hexafluoroacetylacetone (enol) adsorbed on bare amorphous InGaZnO4, associative (non-dissociative) adsorption at 0.86 nm⁻²
functional: r²SCAN+rVV10
remark: not checked against measurements; one small patch, and a learned potential made the glass; at best metastable, as a reacted form is lower in r2SCAN+rVV10; a bond of the surface opens
adsorption energy (negative if bound): -2.25 eV

SiH3(NMe2) adsorbed on bare Pt(111), coverage 0.94 per nm², reacted: split into SiC2H6N (on Pt) and 3 × H (on Pt), 3 Si-H bonds opened
functional: r²SCAN+rVV10
remark: this method missed its lab check
reactive adsorption energy from the gas (negative if exothermic): -4.58 eV